Computed values

Task: estimate the LAK on r²SCAN geometries result for a Ga atom (bonded to 4 O at 1.85 to 1.89 Å) (the higher in coupling of 2 such) in a-InGaZnO4 (cooling rate 3 K/ps) (defect-free, melt-quenched sample 5) (remark: such values missed their lab check; a learned potential made the glass).
Answer: ⁷¹Ga quadrupole coupling C_Q (eQV_zz/h) 21.6 MHz

Task: estimate the rev-vdW-DF2 on r²SCAN+rVV10 geometries result for the reaction Si-O + HCl → Si-Cl + H-O of one molecule with one Si-O bond in CH2-bridged OSG (SiCOH) with CH2 at 25% of the bridging sites (modeled as Si32C16O48H32) (averaged over 3 representative bonds) (remark: the same calculation in r2SCAN+rVV10 missed its lab check on reaction energies; the glass is a bond-switching model; at some sites the attacked bond doesn't fully break).
Answer: ΔE_rxn (vs. free molecule + empty glass, negative = favourable) 1.10 eV